Crystal & System & Functional & Remark & Mean effective co-ordination number of yttrium & Average length of the bonds formed by yttrium [angstrom] & Average Bader charge of Y [e] & Smallest yttrium–yttrium spacing [angstrom] & Separation of the closest Y–V_O pair [angstrom] & Average change in bond vectors far from the dopants [angstrom] \\
\hline
freestanding ZrO2 membrane with (001) faces and 6 cation layers, derived from the antipolar orthorhombic Pbca polymorph & indexed on a 10.1 × 5.3 × 5.1 Å cell, bare, doped with 2 Y for Zr and 1 O vacancy per 53 Å² cell, dopants in the outermost cation layer & r2SCAN+rVV10 & not checked against measurements; includes a lasting rearrangement of the host & 5.15 & 2.245 & 2.22 & 4.15 & 2.42 & 0.02 \\